Computed values

According to Stillinger-Weber (force field), Cd2Hg2SSeTe2 [Amm2, #38] has a transverse acoustic velocity vT in polycrystalline form of 1.727 km/s and an elastic Debye temperature θD of 185.3 K.